K₂PdPt₂Te₄ (potassium palladium platinum telluride) (Fmmm, orthorhombic)
functional: HSE06
theoretical E_gap: 1.08 eV

zirconium(IV) oxide (Pca2₁, orthorhombic), +1% biaxial strain parallel to (010)
functional: DSH
theoretical E_gap: 6.45 eV
experiment: unstrained ZrO2 (phase not stated): band gap 5.7 eV (approximate)

rutile SnO2 (P42/mnm), -3% biaxial strain in the (110) plane, other dimensions held
functional: GLLB-SC
theoretical E_gap: 3.98 eV
experiment: SnO2 (P42/mnm): band gap 3.6 eV (n-type)

MoLuO₄Cl (P1̄, triclinic), +1% biaxial strain parallel to (001)
functional: PBEsol
theoretical E_gap: 2.75 eV

SrIn₂Se₄ (strontium indium selenide) (I422, tetragonal), with the lattice vectors of CaIn₂Se₄
functional: GW (G₀W₀@r2SCAN)
theoretical E_gap: 2.97 eV

CuBa₄LiC₂O₁₀ (I4̄2m, tetragonal)
functional: M06-2X
theoretical E_gap: 6.17 eV

intermetallic MoCoRh₅Pb (Pmmm, orthorhombic), with the lattice vectors of MoCoRh₅Ga
functional: r2SCAN
theoretical E_gap: 0.00 eV

CsCdTlF₄ (cesium cadmium thallium fluoride) (I4mm, tetragonal)
functional: HSE06
theoretical E_gap: 5.44 eV